First-principles data

- Cu4CdZnGe2O8 in P2, #3: r2SCAN meta-GGA shear modulus 51 GPa, Young's modulus 138 GPa
- thallium niobate in P4mm, #99: r2SCAN meta-GGA density 7.12 g/cm³, cohesive energy 5.68 eV/atom
- Ta2NiPt3 in Pmm2, #25: r2SCAN meta-GGA bulk modulus 262 GPa
- YPa3N4 in P4/nmm, #129: r2SCAN meta-GGA formation energy -1.83 eV/atom